Simulation summary

## orthorhombic BiCuSe2 in Pmmn, +0.8% biaxial strain in the (010) plane
PBE+D3(BJ) results
computed band gap E_g: 0.00 eV

## cubic KO4Cl in F-43m, at 1.5 GPa
PBE+D3 results
computed band gap E_g: 4.91 eV
measured: KO4Cl (Pnma) at ambient pressure: band gap = 6.0 eV (approximate value)

## orthorhombic SnBa2 in Pnma
revPBE+D3(BJ) results
remark: doubtful: so small a gap may close between the k-points
computed band gap E_g: 0.02 eV

## hexagonal ScLuMg6 in P-6m2, +5.4% shear strain between [11-20] and [0001]
r2SCAN results
computed band gap E_g: 0.00 eV

## orthorhombic Ni2Fe2O in Cmmm
LDA results
computed band gap E_g: 0.00 eV

## orthorhombic Sn2Au3Pd3 in Pmm2, -0.8% biaxial strain in the (001) plane
PBEsol results
computed band gap E_g: 0.00 eV

## trigonal Co8RhRu in P3m1, -1% uniaxial strain along [11-20]
PBE results
computed band gap E_g: 0.00 eV

## monoclinic ordered Sn0.5Si0.5O2 in P21/c, -1% uniaxial strain along [100]
LDA results
computed band gap E_g: 1.99 eV

## hexagonal In3Ag3Mg2 in P-6m2, +2.4% biaxial strain in the (0001) plane
LDA results
computed band gap E_g: 0.00 eV

## orthorhombic ordered SrHf0.5Zr0.5O3 in Pmm2, on the lattice of Sr2HfTiO6
PBEsol results
computed band gap E_g: 3.66 eV

## PbCdSeTe in R3m, +1.5% uniaxial strain along [11-20]
HSE06 results
computed band gap E_g: 0.53 eV

## monoclinic LuAP in C2/m, at 6 GPa
HSE06@PBE results
computed band gap E_g: 6.18 eV

## thortveitite-type yttrium disilicate
r2SCAN+D3(BJ) results
computed band gap E_g: 5.48 eV

## AlInGa2Sb4 in Pm, +1.6% biaxial strain in the (001) plane
PBEsol results
computed band gap E_g: 0.00 eV

## trigonal ordered AlSe0.25S0.75 in P3m1
HSE06 results
computed band gap E_g: 2.06 eV

## monoclinic MoCrTi4N6 in C2/m
HSE06 results
computed band gap E_g: 0.00 eV

## rhombohedral SnSrCSe in R3m, at 2 GPa
HSE06 results
computed band gap E_g: 0.00 eV

## anti-Th3P4-type Bi3La4
vdW-DF-cx results
computed band gap E_g: 0.00 eV
measured: band gap = 0 eV (anti-Th3P4 type, a metal, no gap)

## rhombohedral ScLaB2O6 in R-3
PBE0 results
computed band gap E_g: 7.50 eV

## monoclinic Mo2W in C2/m, +3.6% shear strain between [010] and [001]
r2SCAN results
computed band gap E_g: 0.00 eV

## monoclinic Nb2YLaO8 in C2, +1.12% shear strain between [001] and [010]
HSE06@PBE results
computed band gap E_g: 5.72 eV

## CdHgS2 in P3m1, -1% uniaxial strain along [11-20]
HSE03 results
computed band gap E_g: 0.90 eV

## monoclinic Sn4InPdAu2 in P2/m, -0.75% biaxial strain in the (001) plane
r2SCAN results
computed band gap E_g: 0.00 eV

## Hf3Zr4Sn in Pmm2, +3% uniaxial strain along [001]
PBE results
computed band gap E_g: 0.00 eV